Calculated properties

PBE gives Cd3SSeTe [P3m1] a bulk modulus of 43 GPa.
PBEsol gives NiCuZn2 [Pmmm, #47] a bulk modulus of 153 GPa.
MACE-MPA-0 (machine-learned potential) gives AgCrTiS4 [Imma] a bulk modulus of 84 GPa.
PET-OMat-S (machine-learned potential) predicts that HfZr2N4 [I-42d, #122] has a bulk modulus of 126 GPa.
SevenNet-0 (machine-learned potential) predicts that NaMnFeAs2 [Cmme] has a bulk modulus of 44 GPa.
SevenNet-0 (machine-learned potential) gives Sc9B3InSn2 [P-3m1, #164] a bulk modulus of 78 GPa.
PET-OMat-S+D3(BJ) (machine-learned potential) gives Al3Ga3As4Sb2 [Cm, #8] a bulk modulus of 63 GPa.
Experimentally, NaCl (Fm-3m) has a bulk modulus of 25.3 GPa. PBE predicts that common salt has a bulk modulus of 24 GPa.
PET-OMat-S (machine-learned potential) predicts that InBNP [R3m, #160] has a bulk modulus of 122 GPa.
PET-OMat-S (machine-learned potential) predicts that Hf3ZrNb2C3N3 [Pm, #6] has a bulk modulus of 247 GPa.
When GaAs (F-43m) is measured, the bulk modulus is 76.9 GPa. PW91 predicts that gallium monoarsenide (remark: doubtful: the k-mesh, or the interpolation on it, may be too coarse) has a bulk modulus of 61 GPa.
As measured, Fe (Im-3m) has a bulk modulus of 170 GPa (isothermal). PBEsol gives elemental iron [Fm-3m, #225] (remark: doubtful) a bulk modulus of 319 GPa.